{"compound": "Langmuir–Hinshelwood step MoOCl4* + B* → MoOCl3* + BCl* on the (110) surface of Mo precovered with 23.2 B per nm²", "system": "slab area 1.12 × 10⁻¹⁴ cm² per cell", "method": "rev-vdW-DF2", "remark": "this method missed its lab check on clean surfaces' barriers; the barrier may be too high, as the path starts above the reactants' lowest state; DFT didn't follow the whole path", "reverse activation barrier from the separately adsorbed products [eV]": 2.79}
{"compound": "the reaction NH* → H* + N* on Al/Ni-terminated NiAl(110) precovered with 10.7 O per nm²", "system": "0.94 nm² cell", "method": "r2SCAN+rVV10//rev-vdW-DF2", "remark": "the same calculation in rev-vdW-DF2 missed its lab check on clean surfaces' barriers; the surface itself rearranges", "reverse activation barrier from the separately adsorbed products [eV]": 1.38, "energy of the transition state less that on the clean surface, both relative to the gas [eV]": -0.50}
{"compound": "the reaction Si2H6* → SiH3SiH2* + H* on Ru(0001) precovered with 11.8 O per nm²", "system": "1.02 nm² cell", "method": "rev-vdW-DF2", "remark": "this method missed its lab check on clean surfaces' barriers", "reverse activation barrier from the separately adsorbed products [eV]": 0.74}
{"compound": "the reaction HI* → H* + I* on Al-terminated θ-CuAl2(001) precovered with 10.9 F per nm²", "system": "1.46 nm² cell", "method": "r2SCAN+rVV10//rev-vdW-DF2", "remark": "the same calculation in rev-vdW-DF2 missed its lab check on clean surfaces' barriers; the surface itself rearranges; the layer has a lower arrangement that the search missed; counts from the reactant's rearranged layer; the top may be too high, as its layer is in a higher form than the reactant's; the search may have missed a lower arrangement of the layer; may include a further rebuilding of the surface; only an estimate, as no saddle converged; the top lies below the separated reactants or products", "reverse activation barrier from the separately adsorbed products [eV]": 2.49}
{"compound": "formation of 2 O* from surface-bound O2 on the (111) facet of Ir with an adlayer of 3.1 acetylacetonate ligands per nm²", "system": "1.61 nm² cell, acac: acetylacetonate", "method": "optB88-vdW//rev-vdW-DF2", "remark": "the same calculation in rev-vdW-DF2 missed its lab check on clean surfaces' barriers; the layer rearranges into a lower form than its reference; the layer has a lower arrangement that the search missed; the barrier may be far too high, as the path may not begin at the reactant's lowest pose; counts from the reactant's rearranged layer; the top may be too high, as its layer is in a higher form than the reactant's; the search may have missed a lower arrangement of the layer", "reverse activation barrier from the separately adsorbed products [eV]": 2.50}
{"compound": "the reaction CH3OH* → CH3O* + H* on Rh(111) precovered with 3.0 CH2CHCH2 per nm²", "system": "1.01 nm² cell", "method": "RPBE//rev-vdW-DF2", "reverse activation barrier from the separately adsorbed products [eV]": 0.71}
{"compound": "Cl loss from adsorbed SiH2Cl2 to give SiH2Cl* and Cl* on Co/Si-terminated CoSi(100) with 20.5 atoms/nm² of predeposited Co", "system": "slab area 1.17 × 10⁻¹⁴ cm² per cell", "method": "r2SCAN+rVV10//rev-vdW-DF2", "remark": "the same calculation in rev-vdW-DF2 missed its lab check on clean surfaces' barriers; the energy of spin polarization is rev-vdW-DF2's; an adsorbed state may be short-lived; the saddle is mainly another motion than the bond's breaking; the slab's lower magnetic state isn't used; further bonds break past the saddle", "reverse activation barrier from the separately adsorbed products [eV]": 3.02}
{"compound": "the reaction SiH3Cl* → SiH2Cl* + H* on Si-terminated tetragonal MoSi2(112) precovered with 16.9 Si per nm²", "system": "1.24 nm² cell", "method": "RPBE//rev-vdW-DF2", "remark": "the surface itself rearranges; the layer rearranges into a lower form than its reference; the layer has a lower arrangement that the search missed; counts from the reactant's rearranged layer", "reverse activation barrier from the separately adsorbed products [eV]": 1.82}